PbBaO2S (P4/mmm); MACE-MPA-0 (machine-learned potential); compression modulus: 49 GPa
Al2B3N3P2 (Cm), at 20 GPa; LAK (remark: doubtful); conduction-band effective mass: 0.60 m₀
WSnAg2S6 (R3); PBE; formation energy: -0.2 eV atom⁻¹
V2Rb2OF10 (P2/c); PBE+U; magnetic moment per atom: 0.0 μB per atom
GeSc2SeTe3 (Imm2), +4.5% biaxial strain in the (100) plane; r2SCAN; directional harmonic mean hole mass ⟨1/mh*⟩⁻¹: 0.204 m₀; total energy per atom referenced to zero strain: 32.41 meV atom⁻¹; mean in-plane stress σ∥ (positive = tensile): 3.491 GPa
ZnO (F-43m), -0.8% uniaxial strain along [111]; PBE; total energy per atom referenced to zero strain: 0.583 meV atom⁻¹; σ_uniaxial (tensile > 0): -1.265 GPa
Li3Bi (P63/mmc); PBE+D3; directional harmonic mean hole mass ⟨1/mh*⟩⁻¹: 0.241 m₀
SnZn2GeN4 (Pc), +1% uniaxial strain along [100]; PBEsol; total energy per atom referenced to zero strain: 1.004 meV atom⁻¹; σ_uniaxial (tensile > 0): 2.731 GPa
post-perovskite IrCaO3, +1.6% biaxial strain in the (001) plane; PBEsol; electronic DOS in a window of about ±0.2 eV centered on the Fermi energy: 0.566 states/eV per atom; spin polarisation of the electronic states near the Fermi level: -10.04 %; highest spin moment of any atom: 0.230 μB; total energy per atom referenced to zero strain: 6.043 meV atom⁻¹; mean in-plane stress σ∥ (positive = tensile): 5.519 GPa
ScGa2InN4 (P-42m), -2% uniaxial strain along [100]; GFN1-xTB (tight binding); total energy per atom referenced to zero strain: 1.124 meV atom⁻¹; σ_uniaxial (tensile > 0): -1.477 GPa
SnGe (R-3m), +3% biaxial strain in the (0001) plane, other dimensions held; r2SCAN; average distance from each atom to its closest neighbor: 2.677 Å; minimum first-shell distance around Sn: 2.680 Å; maximum first-shell Sn–neighbour separation r_max: 2.799 Å
ZrPbO3 (Amm2), +1.6% biaxial strain in the (010) plane, other dimensions held; PBEsol; conduction-band effective mass: 0.36 m₀
Cs2NaYCl6 (Fm-3m); PBEsol; calculated band gap Eg: 5.0 eV
Ir2TiZn (Fm-3m); PBE; minimum optical phonon frequency ω_min at the Γ point (imaginary modes negative): 160.5 1/cm
GaAlIn2N4 (P3m1), +0.8% uniaxial strain along [11-20]; SevenNet-l3i5 (machine-learned potential); total energy per atom referenced to zero strain: 0.484 meV atom⁻¹; σ_uniaxial (tensile > 0): 1.422 GPa
PdRbCsIBr5 (Imm2), +4.5% shear strain between [010] and [100]; PET-OMat-S (machine-learned potential); total energy per atom referenced to zero strain: 1.030 meV atom⁻¹; tangential stress: 0.199 GPa
V2Ti2Si3Ge (Pmm2), +3% uniaxial strain along [001], other dimensions held; PBE; electronic DOS in a window of about ±0.2 eV centered on the Fermi energy: 0.689 states/eV per atom
HfSiO4 (Fmmm), -1.2% biaxial strain in the (100) plane; PBEsol; directional harmonic mean hole mass ⟨1/mh*⟩⁻¹: 1.892 m₀; total energy per atom referenced to zero strain: 2.661 meV atom⁻¹; mean in-plane stress σ∥ (positive = tensile): -1.403 GPa
CSi3 (Fmm2); PET-OMat-S (machine-learned potential); mean atomic volume: 16 A^3/atom
Mn2PCl (P3m1), spins alternating (11-20) planes; TPSS; magnetic moment per atom: 0.0 μB per atom
SnNaP (P6_3mc), +1% biaxial strain in the (10-10) plane; AM05; mean atomic volume: 26 A^3/atom
InSb (P4/mmm); r2SCAN; electronic DOS in a window of about ±0.2 eV centered on the Fermi energy: 0.474 states/eV per atom; mean carrier speed at the Fermi energy: 10.49 10⁵ m/s
Ni2P2S3Se3 (R3); HSE06; calculated direct band gap: 2.615 eV; highest spin moment of any atom: 1.469 μB
Fe2Mn (P-3m1), -4.5% biaxial strain in the (0001) plane; PBE; electronic DOS in a window of about ±0.2 eV centered on the Fermi energy: 1.495 states/eV per atom; mean carrier speed at the Fermi energy: 3.196 10⁵ m/s